DFT results

Calculations on As_Rh at the (111) CTB in rhodium metal (Rh) in Fm-3m with PBEsol on r2SCAN geometries (remark: not checked against measurements) yield an E<sub>seg</sub> at the site nearest the fault plane, negative for binding of -0.074 eV.
With HSE06 on r2SCAN geometries (VASP), we obtain for Tl_Al at the (111) intrinsic stacking fault in aluminum antimonide (AlSb) in F-43m (in the q = 0 charge state) (remark: not checked against measurements) an E<sub>seg</sub> at the site nearest the fault plane, negative for binding of -0.013 eV.
Calculations on Cd on Ga's site at the extrinsic stacking fault on (111) in GaAs in F-43m (charge -1) with PBEsol on rescaled r2SCAN geometries (VASP) (remark: not checked against measurements; uncertain by about 0.005 eV from the potential step across the fault) yield a dopant segregation energy at the site closest to the fault plane, taken from the side of the polar fault with the lower dopant energy, negative values meaning segregation is favored of 0.006 eV and a minimum segregation energy over sites near the planar fault, for the side of the polar fault on which the defect has the lower energy, negative if bound to the fault of -0.017 eV.
Calculations on Sc_Si at the (111) CTB in silicon (Si) in Fd-3m (in the q = -1 charge state) with HSE06 on r2SCAN geometries (VASP) (remark: not checked against measurements; a lower structure may be missing) yield an E<sub>seg</sub> at the site nearest the fault plane, negative for binding of -0.043 eV and an E<sub>seg</sub> at the most stable site near the fault, negative for binding of -0.041 eV.
With BEEF-vdW on rescaled rev-vdW-DF2 geometries, we obtain for Cl in place of one Ni atom in the top plane of the Ni-terminated δ-Ni2Si(100) surface (axes b < a < c, Cl relaxes off the site) (remark: the same calculation in rev-vdW-DF2 missed its lab check on pure metals; metastable, as the impurity lies lower away from the site; reference state: metastable, as a structure with a displaced host atom lies lower) a ΔE<sub>seg</sub> (this site minus the equivalent site at 4.4 Å depth) of -5.59 eV.
Calculations on Si in place of one Al atom 2.9 Å below the Al-terminated NiAl(100) surface with RPBE on rescaled rev-vdW-DF2 geometries (remark: the same calculation in rev-vdW-DF2 missed its lab check on pure metals) yield a ΔE<sub>seg</sub> (this site minus the equivalent site at 5.7 Å depth) of 0.12 eV.
With RPBE on r2SCAN geometries, we obtain for the Ru vacancy at the top of the slip by 1/3[1-100] on (0001) in Ru in P63/mmc (remark: not checked against measurements; the reference site may not be converged) an E<sub>seg</sub> at the site nearest the fault plane, negative for binding of -0.560 eV.
With BEEF-vdW on rescaled rev-vdW-DF2 geometries, we obtain for a single Sn-for-Si substitution in the terminating Co/Si plane of CoSi(100) (remark: the same calculation in rev-vdW-DF2 missed its lab check on pure metals) a ΔE<sub>seg</sub> (this site minus the equivalent site at 4.4 Å depth) of -2.28 eV.
With r2SCAN (VASP), we obtain for Pd_Au at the (111) CTB in gold (Au) in Fm-3m (remark: not checked against measurements) an E<sub>seg</sub> at the site nearest the fault plane, negative for binding of 0.037 eV and an E<sub>seg</sub> at the most stable site near the fault, negative for binding of 0.020 eV.
With RPBE on r2SCAN geometries, we obtain for Sb_Mo at the (112) CTB in molybdenum (Mo) in Im-3m (remark: not checked against measurements) an E<sub>seg</sub> at the site nearest the fault plane, negative for binding of -0.267 eV.
Calculations on Mn_Nb at the (112) CTB in niobium (Nb) in Im-3m (after a lateral shift from the ideal structure) with PBEsol on r2SCAN geometries (remark: not checked against measurements; the reference site may not be converged; this method finds another magnetic state) yield an E<sub>seg</sub> at the site nearest the fault plane, negative for binding of -0.006 eV.
Calculations on Sb substituting for P at the (110) antiphase boundary in indium phosphide (InP) in F-43m (after a lateral shift from the ideal structure, charge state 0) with PBEsol on r2SCAN geometries (remark: not checked against measurements; the reference site may not be converged) yield an E<sub>seg</sub> at the site nearest the fault plane, negative for binding of -0.138 eV.
With r2SCAN (VASP), we obtain for Be on Cd's site at the I2 stacking fault on (0001) in CdSe in P63mc (charge 0) (remark: not checked against measurements) an E<sub>seg</sub> at the site nearest the fault plane, negative for binding of -0.009 eV, an E<sub>seg</sub> at the most stable site near the fault, negative for binding of -0.019 eV and a change in the fault energy per 1% of sites (of the Cd sites, estimated for a dilute random solution) of -0.3 mJ/m².
Calculations on Ge_Si at the (0001) double Shockley stacking fault (2SSF) of type (6,2) in silicon carbide (SiC) in P6<sub>3</sub>mc (4H stacking, Zhdanov indices ordered towards the Si face, total charge 0 e) with HSE06 on r2SCAN geometries (VASP) (remark: not checked against measurements) yield a segregation energy at the site closest to the fault plane (relative to the bulk hexagonal site, negative if bound) of 0.018 eV.
With HSE06 on r2SCAN geometries, we obtain for Mg substituting for In at the (110) antiphase boundary in indium arsenide (InAs) in F-43m (after a lateral shift from the ideal structure, charge state -1) (remark: not checked against measurements) an E<sub>seg</sub> at the site nearest the fault plane, negative for binding of 0.440 eV and an E<sub>seg</sub> at the most stable site near the fault, negative for binding of -0.052 eV.
With PBEsol on r2SCAN geometries, we obtain for Bi on As's site at the intrinsic stacking fault on (111) in AlAs in F-43m (charge 0) (remark: not checked against measurements) an E<sub>seg</sub> at the site nearest the fault plane, negative for binding of -0.022 eV.
Calculations on Tl on C's site at the intrinsic stacking fault on (111) in C in Fd-3m (charge -1) with HSE06 on r2SCAN geometries (remark: not checked against measurements) yield an E<sub>seg</sub> at the site nearest the fault plane, negative for binding of -1.078 eV.
With r2SCAN, we obtain for Co_W at the (112) CTB in tungsten (W) in Im-3m (remark: not checked against measurements) an E<sub>seg</sub> at the site nearest the fault plane, negative for binding of 0.169 eV and an E<sub>seg</sub> at the most stable site near the fault, negative for binding of -0.461 eV.
With PBEsol on rescaled r2SCAN geometries (VASP), we obtain for interstitial Pd at the intrinsic stacking fault on (111) in Ge in Fd-3m (charge 0) (remark: not checked against measurements; the reference site may not be converged) a ΔE<sub>seg</sub>, most favourable site in the fault, negative values favouring segregation of -0.181 eV.
With rev-vdW-DF2, we obtain for Si-terminated IrSi(011) with one Si atom in the surface plane replaced by Cl (lattice constants ordered b < a < c, chlorine displaced from the site upon relaxation) (remark: this method missed its lab check on pure metals; reference state: a whole plane shifted sideways, so it may depend on the slab's size) a ΔE<sub>seg</sub> (this site minus the equivalent site at 4.5 Å depth) of -2.83 eV.
Calculations on H occupying an interstitial site at the IDB* polarity inversion boundary parallel to (10-10) in aluminum nitride (AlN) in P6<sub>3</sub>mc (in the q = +1 charge state) with PBEsol on r2SCAN geometries (remark: not checked against measurements) yield a ΔE<sub>seg</sub>, most favourable site in the fault, negative values favouring segregation of -0.537 eV.
Calculations on La on Cu's site at the top of the slip by 1/6[11-2] on (111) in Cu in Fm-3m with RPBE on r2SCAN geometries (remark: not checked against measurements) yield an E<sub>seg</sub> at the site nearest the fault plane, negative for binding of -0.265 eV.
With r2SCAN, we obtain for interstitial Na at the coherent twin boundary on (111) in GaSb in F-43m (a rotation twin, charge +1) (remark: not checked against measurements) a minimum segregation energy over sites in the planar fault, for the side of the polar fault on which the defect has the lower energy, negative if bound to the fault of -0.234 eV.
Calculations on Fe_Cd at the (0001) I2 stacking fault in cadmium sulphide (CdS) in P6<sub>3</sub>mc (in the q = +1 charge state) with r2SCAN (remark: not checked against measurements) yield a dopant segregation energy at the site closest to the fault plane, taken from the side of the polar fault with the lower dopant energy, negative values meaning segregation is favored of 0.040 eV and a minimum segregation energy over sites near the planar fault, for the side of the polar fault on which the defect has the lower energy, negative if bound to the fault of 0.010 eV.